Crystal  Symmetry  System  Theory  Remark  Result  measured
CaMg4Sc  F-43m  on the lattice of CaMg4Y  GGA-PBEsol  -  density of states within about 0.2 eV of the Fermi energy 0.867 states/eV per atom  -
Co2Si2Zr  I4/mmm, tetragonal  -  RPBE  -  density of states within about 0.2 eV of the Fermi energy 0.531 states/eV per atom  -
PdAl4  Ccce  -  r2SCAN meta-GGA  doubtful  density of states within about 0.2 eV of the Fermi energy 0.347 states/eV per atom  -
CoAl7  P2/m  +3% biaxial strain in the (001) plane  GGA-PBE  -  density of states within about 0.2 eV of the Fermi energy 0.458 states/eV per atom  -
AlO6Sb2Ti  Pmm2, orthorhombic  at 7.5 GPa  r2SCAN meta-GGA  -  density of states within about 0.2 eV of the Fermi energy 0.152 states/eV per atom; spin polarization near the Fermi level 58.16 %; maximum local spin moment 0.570 μB  -
bismuth  P4/nmm, tetragonal  -  DFT-LDA  -  density of states within about 0.2 eV of the Fermi energy 0.602 states/eV per atom; average Fermi velocity 12.98 10⁵ m/s  -
Ba2O6SnTa  P4/mmm, tetragonal  (100) plane strained biaxially by -1.2%  GGA-PBE  doubtful  density of states within about 0.2 eV of the Fermi energy 0.112 states/eV per atom  -
LiMg2Sn  Cm  -  GGA-PBE  -  density of states within about 0.2 eV of the Fermi energy 0.328 states/eV per atom; average Fermi velocity 9.005 10⁵ m/s  -
FeNi  Pm-3m, cubic  -  GGA-PBEsol  -  density of states within about 0.2 eV of the Fermi energy 1.565 states/eV per atom; spin polarization near the Fermi level -82.53 %; maximum local spin moment 2.683 μB  Fe0.5Ni0.5 (alloy, Fm-3m): ordered moment = 2.6 μB (for Fe, neutron diffraction and magnetometry)
C4Cr3Nb3  P-3m1, trigonal  at 5 GPa  GGA-PBE  doubtful  density of states within about 0.2 eV of the Fermi energy 0.927 states/eV per atom  -
Zr2SbN2  I4/mmm  at 2 GPa  r2SCAN meta-GGA  -  density of states within about 0.2 eV of the Fermi energy 0.122 states/eV per atom  -
Ba3SrBi2  Immm  +1.5% biaxial strain in the (010) plane  r2SCAN+rVV10  -  density of states within about 0.2 eV of the Fermi energy 0.370 states/eV per atom  -
N2VZr  P-6m2, hexagonal  -  r2SCAN+rVV10  -  density of states within about 0.2 eV of the Fermi energy 0.476 states/eV per atom  -
NbNi2Zn  P4/mmm, tetragonal  -  GGA-PBEsol  -  density of states within about 0.2 eV of the Fermi energy 0.560 states/eV per atom; average Fermi velocity 4.210 10⁵ m/s  -
CoPt3Si4  Pm, monoclinic  (001) plane strained biaxially by +0.5%  GGA-PBEsol  -  density of states within about 0.2 eV of the Fermi energy 0.264 states/eV per atom; strain energy 0.728 meV/atom; half-trace of the in-plane stress tensor (compression negative) 1.669 GPa  -
Au2Bi4LaY  P4mm, tetragonal  -  GGA-PBE  -  density of states within about 0.2 eV of the Fermi energy 0.437 states/eV per atom  -
Nb4CN3  Imm2  -  GGA-PBEsol  -  density of states within about 0.2 eV of the Fermi energy 0.383 states/eV per atom  -
MnCoNi  I4mm  -  GGA-PBEsol  not the ground state  density of states within about 0.2 eV of the Fermi energy 1.528 states/eV per atom; average Fermi velocity 1.833 10⁵ m/s; spin polarization near the Fermi level -5.08 %; maximum local spin moment 2.493 μB  -
AlRhRu  P3m1, trigonal  using the CoRhAl cell parameters  RPBE  -  density of states within about 0.2 eV of the Fermi energy 0.607 states/eV per atom; average Fermi velocity 4.219 10⁵ m/s  -
rock-salt niobium(IV) carbide  Fm-3m, cubic  -  GGA-PBE  -  density of states within about 0.2 eV of the Fermi energy 0.371 states/eV per atom; average Fermi velocity 8.029 10⁵ m/s; shear modulus (VRH average) 204.2 GPa; Hill Young's modulus E_H 500.4 GPa; c11 671.8 GPa; c12 119.3 GPa  shear modulus = 182 GPa, Young's modulus = 580 GPa, C11 = 620 GPa (rock salt, single crystal), C12 = 200 GPa (rock salt, single crystal)
ordered W0.5Mo0.5N  P-3m1, trigonal  -  r2SCAN meta-GGA  -  density of states within about 0.2 eV of the Fermi energy 0.432 states/eV per atom; average Fermi velocity 7.464 10⁵ m/s  -
Ge2PbSi  P-4m2, tetragonal  -  SCAN  doubtful  density of states within about 0.2 eV of the Fermi energy 0.067 states/eV per atom  -
AlCoCuW  P4mm, tetragonal  -  revTPSS  -  density of states within about 0.2 eV of the Fermi energy 0.540 states/eV per atom; average Fermi velocity 3.772 10⁵ m/s  -
Al5CuPt  Cm, monoclinic  -  r2SCAN meta-GGA  -  density of states within about 0.2 eV of the Fermi energy 0.306 states/eV per atom  -
δ-AuSn  -  at 4 GPa  GGA-PBE  -  density of states within about 0.2 eV of the Fermi energy 0.322 states/eV per atom; average Fermi velocity 11.66 10⁵ m/s  -
silicon carbide  P63/mmc, hexagonal  -  RPBE  -  density of states within about 0.2 eV of the Fermi energy 0.120 states/eV per atom; E − E(Cm) 64.77 meV/atom  -
PdNiSi2  Pmn21  +1.2% uniaxial strain along [010]  GGA-PBE  -  density of states within about 0.2 eV of the Fermi energy 0.258 states/eV per atom  -
As4Mo3Ta  P-6m2, hexagonal  +2% strain along the [0001] axis, no transverse cell relaxation  optB88-vdW  -  density of states within about 0.2 eV of the Fermi energy 0.424 states/eV per atom; strain energy 6.731 meV/atom; tension-positive uniaxial stress 6.391 GPa  -
ClPSc2  Fmmm, orthorhombic  at 3 GPa  r2SCAN meta-GGA  -  density of states within about 0.2 eV of the Fermi energy 0.634 states/eV per atom  -
Cu2OSe  R-3m  -  revPBE  -  density of states within about 0.2 eV of the Fermi energy 0.504 states/eV per atom; average Fermi velocity 4.714 10⁵ m/s  -
ordered Ge0.125Si0.875  R3, rhombohedral  (0001) plane strained biaxially by +0.8%  GFN1-xTB (tight binding)  -  density of states within about 0.2 eV of the Fermi energy 0.104 states/eV per atom; strain energy 0.994 meV/atom; half-trace of the in-plane stress tensor (compression negative) 1.012 GPa  -
CuO2Sn  P4mm, tetragonal  -  DFT-LDA  -  density of states within about 0.2 eV of the Fermi energy 0.412 states/eV per atom; average Fermi velocity 3.352 10⁵ m/s  -